DFT results

PBEsol gives Ac1 Na1 Se1 Te1 in R3m a Hill-averaged shear modulus G<sub>H</sub> of 16.10 GPa, a polycrystalline Young's modulus (Hill) of 40.80 GPa, a C<sub>11</sub> of 61.84 GPa, a C<sub>12</sub> of 21.74 GPa and a C<sub>13</sub> of 18.66 GPa.

PET-OMat-S+D3(BJ) (machine-learned potential) gives In2 N3 Sc1 in P-3m1 a Hill-averaged shear modulus G<sub>H</sub> of 104.0 GPa, a polycrystalline Young's modulus (Hill) of 261.9 GPa, a C<sub>11</sub> of 343.4 GPa, a C<sub>12</sub> of 112.3 GPa, a C<sub>13</sub> of 98.03 GPa and a C<sub>33</sub> of 331.1 GPa.

PET-OMAD-S (machine-learned potential) gives Rh1 Sn1 in P6<sub>3</sub>/mmc a Hill-averaged shear modulus G<sub>H</sub> of 32.99 GPa, a polycrystalline Young's modulus (Hill) of 91.76 GPa, a C<sub>11</sub> of 153.8 GPa, a C<sub>12</sub> of 141.2 GPa, a C<sub>13</sub> of 109.7 GPa and a C<sub>33</sub> of 240.4 GPa.

PET-OMat-S (machine-learned potential) gives Ag2 Mg1 Pd3 in P-3m1 a Hill-averaged shear modulus G<sub>H</sub> of 30.46 GPa, a polycrystalline Young's modulus (Hill) of 84.01 GPa, a C<sub>11</sub> of 190.7 GPa, a C<sub>12</sub> of 90.76 GPa, a C<sub>13</sub> of 64.51 GPa and a C<sub>33</sub> of 219.1 GPa.

SevenNet-l3i5 (machine-learned potential) predicts that F6 Pb1 Sr1 in R-3 has a Hill-averaged shear modulus G<sub>H</sub> of 10.86 GPa, a polycrystalline Young's modulus (Hill) of 25.09 GPa, a C<sub>11</sub> of 22.34 GPa, a C<sub>12</sub> of -1.46 GPa, a C<sub>13</sub> of 13.37 GPa and a C<sub>33</sub> of 33.77 GPa.

PET-OMAD-S (machine-learned potential) predicts that Al2 N1 P1 in Pmc2<sub>1</sub> has a Hill-averaged shear modulus G<sub>H</sub> of 63.15 GPa, a polycrystalline Young's modulus (Hill) of 162.0 GPa, a Poisson's ratio ν<sub>H</sub> in the Hill approximation of 0.283, an estimated Vickers hardness (empirical correlation) of 9.535 GPa, a longitudinal wave speed c<sub>L</sub> in a polycrystal of 8.646 km s⁻¹ and a polycrystalline transverse sound velocity of 4.758 km s⁻¹.

PET-MAD-S 1.6+D3(BJ) (machine-learned potential) gives Cd5 Mg1 S3 Se3 in P3m1 a Hill-averaged shear modulus G<sub>H</sub> of 15.72 GPa, a polycrystalline Young's modulus (Hill) of 43.16 GPa, a C<sub>11</sub> of 78.92 GPa, a C<sub>12</sub> of 47.47 GPa, a C<sub>13</sub> of 42.03 GPa and a C<sub>33</sub> of 85.98 GPa.

PET-OMat-S (machine-learned potential) predicts that ordered In<sub>0.25</sub>Ga<sub>0.75</sub>P<sub>0.25</sub>Sb<sub>0.75</sub> in P3m1 has a Hill-averaged shear modulus G<sub>H</sub> of 22.23 GPa, a polycrystalline Young's modulus (Hill) of 57.06 GPa, a C<sub>11</sub> of 73.36 GPa, a C<sub>12</sub> of 30.40 GPa, a C<sub>13</sub> of 23.73 GPa and a C<sub>33</sub> of 94.02 GPa.

MACE-MPA-0 (machine-learned potential) gives Ga2 Mg1 S1 Se1 Te2 in P1 a Hill-averaged shear modulus G<sub>H</sub> of 16.22 GPa, a polycrystalline Young's modulus (Hill) of 41.64 GPa, a Poisson's ratio ν<sub>H</sub> in the Hill approximation of 0.283, a longitudinal wave speed c<sub>L</sub> in a polycrystal of 3.525 km s⁻¹, a polycrystalline transverse sound velocity of 1.938 km s⁻¹ and a Θ<sub>D</sub> (elastic) of 209.1 K.

SevenNet-l3i5 (machine-learned potential) gives Ta4VN5 in P-6m2 a Hill-averaged shear modulus G<sub>H</sub> of 95.22 GPa, a polycrystalline Young's modulus (Hill) of 261.0 GPa, a C<sub>11</sub> of 536.2 GPa, a C<sub>12</sub> of 263.1 GPa, a C<sub>13</sub> of 171.9 GPa and a C<sub>33</sub> of 744.1 GPa.

PET-OMAD-S (machine-learned potential) predicts that C2 Hf1 Ta2 V1 in Pm (remark: doubtful: the cell is unstable against strain in DFT) has a Hill-averaged shear modulus G<sub>H</sub> of 87.86 GPa, a polycrystalline Young's modulus (Hill) of 229.5 GPa, a Poisson's ratio ν<sub>H</sub> in the Hill approximation of 0.306, a longitudinal wave speed c<sub>L</sub> in a polycrystal of 4.975 km s⁻¹, a polycrystalline transverse sound velocity of 2.631 km s⁻¹ and a Θ<sub>D</sub> (elastic) of 368.5 K.

PET-MAD-S 1.6 (machine-learned potential) predicts that Cs1 F6 Hg1 K1 in P3m1 has a Hill-averaged shear modulus G<sub>H</sub> of 11.94 GPa, a polycrystalline Young's modulus (Hill) of 31.55 GPa, a C<sub>11</sub> of 50.22 GPa, a C<sub>12</sub> of 28.25 GPa, a C<sub>13</sub> of 19.80 GPa and a C<sub>33</sub> of 35.90 GPa.

PET-OMat-S (machine-learned potential) predicts that Au1 Ba1 Cu1 Ge2 in I-4m2 has a Hill-averaged shear modulus G<sub>H</sub> of 16.00 GPa, a polycrystalline Young's modulus (Hill) of 44.24 GPa, a C<sub>11</sub> of 107.5 GPa, a C<sub>12</sub> of 29.58 GPa, a C<sub>13</sub> of 50.64 GPa and a C<sub>33</sub> of 86.30 GPa.

PET-OMat-S (machine-learned potential) gives K2RbTlI4 in P2/m a Hill-averaged shear modulus G<sub>H</sub> of 5.40 GPa, a polycrystalline Young's modulus (Hill) of 13.90 GPa, a Poisson's ratio ν<sub>H</sub> in the Hill approximation of 0.287, a longitudinal wave speed c<sub>L</sub> in a polycrystal of 2.177 km s⁻¹, a polycrystalline transverse sound velocity of 1.189 km s⁻¹ and a Θ<sub>D</sub> (elastic) of 108.9 K.

PET-OMat-S (machine-learned potential) gives Al2 Ga1 Ge2 Ru1 Sc3 in Amm2 a Hill-averaged shear modulus G<sub>H</sub> of 64.48 GPa, a polycrystalline Young's modulus (Hill) of 159.2 GPa, a Poisson's ratio ν<sub>H</sub> in the Hill approximation of 0.234, a longitudinal wave speed c<sub>L</sub> in a polycrystal of 5.939 km s⁻¹, a polycrystalline transverse sound velocity of 3.498 km s⁻¹ and a Θ<sub>D</sub> (elastic) of 443.1 K.

PET-MAD-S 1.6 (machine-learned potential) predicts that ordered CdS<sub>0.2</sub>Se<sub>0.6</sub>Te<sub>0.2</sub> in R3m has a Hill-averaged shear modulus G<sub>H</sub> of 15.57 GPa, a polycrystalline Young's modulus (Hill) of 42.07 GPa, a C<sub>11</sub> of 71.65 GPa, a C<sub>12</sub> of 35.73 GPa, a C<sub>13</sub> of 32.63 GPa and a C<sub>33</sub> of 77.40 GPa.

PET-MAD-S 1.6 (machine-learned potential) predicts that Ba1 Cu1 Sc1 Se3 in Cmcm has a Hill-averaged shear modulus G<sub>H</sub> of 30.88 GPa, a polycrystalline Young's modulus (Hill) of 77.39 GPa, a Poisson's ratio ν<sub>H</sub> in the Hill approximation of 0.253, a longitudinal wave speed c<sub>L</sub> in a polycrystal of 4.111 km s⁻¹, a polycrystalline transverse sound velocity of 2.364 km s⁻¹ and a Θ<sub>D</sub> (elastic) of 270.3 K.

PET-OMAD-S (machine-learned potential) predicts that C4 Ti1 V3 in Pm-3m has a Hill-averaged shear modulus G<sub>H</sub> of 174.2 GPa, a polycrystalline Young's modulus (Hill) of 431.8 GPa, a Γ-point frequency of the computational cell's topmost phonon branch of 679.2 cm^-1, an E<sub>mix</sub> (ref. TiC and VC, both Fm-3m) of 3.944 meV/atom, a Poisson's ratio ν<sub>H</sub> in the Hill approximation of 0.239 and a longitudinal wave speed c<sub>L</sub> in a polycrystal of 9.409 km s⁻¹.

PET-MAD-S 1.6 (machine-learned potential) predicts that Cl6 Mg1 Sn1 in R-3 has a Hill-averaged shear modulus G<sub>H</sub> of 22.82 GPa, a polycrystalline Young's modulus (Hill) of 55.01 GPa, a C<sub>11</sub> of 55.10 GPa, a C<sub>12</sub> of 10.61 GPa, a C<sub>13</sub> of 21.07 GPa and a C<sub>33</sub> of 69.57 GPa.

SevenNet-0 (machine-learned potential) predicts that Ge2 Ir3 Pt1 Si2 in Amm2 has a Hill-averaged shear modulus G<sub>H</sub> of 35.78 GPa, a polycrystalline Young's modulus (Hill) of 101.0 GPa, a Poisson's ratio ν<sub>H</sub> in the Hill approximation of 0.411, a longitudinal wave speed c<sub>L</sub> in a polycrystal of 4.176 km s⁻¹, a polycrystalline transverse sound velocity of 1.621 km s⁻¹ and a Θ<sub>D</sub> (elastic) of 222.7 K.

PET-OMAD-S (machine-learned potential) predicts that Hg1 K1 Li1 Se2 in I-4m2 has a Hill-averaged shear modulus G<sub>H</sub> of 9.70 GPa, a polycrystalline Young's modulus (Hill) of 25.64 GPa, a C<sub>11</sub> of 56.07 GPa, a C<sub>12</sub> of 7.71 GPa, a C<sub>13</sub> of 12.59 GPa and a C<sub>33</sub> of 38.97 GPa.

MACE-MPA-0 (machine-learned potential) predicts that Al2 Mg1 Sr1 Zn1 in I-4m2 has a Hill-averaged shear modulus G<sub>H</sub> of 24.06 GPa, a polycrystalline Young's modulus (Hill) of 60.18 GPa, a C<sub>11</sub> of 60.56 GPa, a C<sub>12</sub> of 26.67 GPa, a C<sub>13</sub> of 31.00 GPa and a C<sub>33</sub> of 64.39 GPa.

SevenNet-l3i5 (machine-learned potential) gives Pt3 Ta1 in Pm-3m a Hill-averaged shear modulus G<sub>H</sub> of 57.16 GPa, a polycrystalline Young's modulus (Hill) of 160.4 GPa, a C<sub>11</sub> of 343.0 GPa, a C<sub>12</sub> of 241.8 GPa, a C<sub>44</sub> of 62.03 GPa and a Poisson's ratio ν<sub>H</sub> in the Hill approximation of 0.403.

MACE-MPA-0 (machine-learned potential) gives LaZnSi3 in I-4m2 a Hill-averaged shear modulus G<sub>H</sub> of 20.04 GPa, a polycrystalline Young's modulus (Hill) of 55.27 GPa, a C<sub>11</sub> of 102.2 GPa, a C<sub>12</sub> of 72.76 GPa, a C<sub>13</sub> of 60.79 GPa and a C<sub>33</sub> of 94.13 GPa.

MACE-MPA-0 (machine-learned potential) predicts that PdFeOTe in P4/nmm (remark: doubtful: this method may have relaxed the cell to another structure than the given one) has a Hill-averaged shear modulus G<sub>H</sub> of 22.76 GPa and a polycrystalline Young's modulus (Hill) of 63.04 GPa.

PBEsol predicts that Nb1 O4 Sc1 in C2/c has a Hill-averaged shear modulus G<sub>H</sub> of 55.43 GPa, a polycrystalline Young's modulus (Hill) of 149.4 GPa, a Poisson's ratio ν<sub>H</sub> in the Hill approximation of 0.347, a longitudinal wave speed c<sub>L</sub> in a polycrystal of 6.772 km s⁻¹ and a polycrystalline transverse sound velocity of 3.274 km s⁻¹.

MACE-MPA-0 (machine-learned potential) gives C1 Hf2 N3 Ta2 in Cmmm a Hill-averaged shear modulus G<sub>H</sub> of 133.8 GPa, a polycrystalline Young's modulus (Hill) of 350.5 GPa, a Poisson's ratio ν<sub>H</sub> in the Hill approximation of 0.310, a longitudinal wave speed c<sub>L</sub> in a polycrystal of 5.886 km s⁻¹, a polycrystalline transverse sound velocity of 3.090 km s⁻¹ and a Θ<sub>D</sub> (elastic) of 456.5 K.

SevenNet-l3i5 (machine-learned potential) predicts that CaAlSi in I41md has a Hill-averaged shear modulus G<sub>H</sub> of 26.79 GPa, a polycrystalline Young's modulus (Hill) of 69.51 GPa, a C<sub>11</sub> of 86.49 GPa, a C<sub>12</sub> of 28.63 GPa, a C<sub>13</sub> of 43.87 GPa and a C<sub>33</sub> of 124.2 GPa.

PET-OMat-S (machine-learned potential) predicts that Fe1 Mn1 Si8 in Cmmm has a Hill-averaged shear modulus G<sub>H</sub> of 53.02 GPa, a polycrystalline Young's modulus (Hill) of 139.5 GPa, a Γ-point frequency of the computational cell's topmost phonon branch of 413.5 cm^-1, an E<sub>mix</sub> (ref. FeSi<sub>4</sub> and MnSi<sub>4</sub>, both I4/mmm) of 0.782 meV/atom, a Poisson's ratio ν<sub>H</sub> in the Hill approximation of 0.316 and a longitudinal wave speed c<sub>L</sub> in a polycrystal of 7.163 km s⁻¹.

PET-OMat-S (machine-learned potential) gives Al3 Ge2 Rh1 Zr3 in P-62m a Hill-averaged shear modulus G<sub>H</sub> of 47.43 GPa, a polycrystalline Young's modulus (Hill) of 126.0 GPa, a C<sub>11</sub> of 161.8 GPa, a C<sub>12</sub> of 101.7 GPa, a C<sub>13</sub> of 97.93 GPa and a C<sub>33</sub> of 185.3 GPa.

SevenNet-l3i5 (machine-learned potential) gives Nb1 W3 in Ama2 a Hill-averaged shear modulus G<sub>H</sub> of 72.80 GPa, a polycrystalline Young's modulus (Hill) of 200.6 GPa, a Poisson's ratio ν<sub>H</sub> in the Hill approximation of 0.378, a longitudinal wave speed c<sub>L</sub> in a polycrystal of 4.818 km s⁻¹, a polycrystalline transverse sound velocity of 2.137 km s⁻¹ and a Θ<sub>D</sub> (elastic) of 280.4 K.

PET-OMAD-S (machine-learned potential) predicts that Te3 Y4 in R-3m has a Hill-averaged shear modulus G<sub>H</sub> of 26.14 GPa, a polycrystalline Young's modulus (Hill) of 68.28 GPa, a C<sub>11</sub> of 89.91 GPa, a C<sub>12</sub> of 26.41 GPa, a C<sub>13</sub> of 53.21 GPa and a C<sub>33</sub> of 91.82 GPa.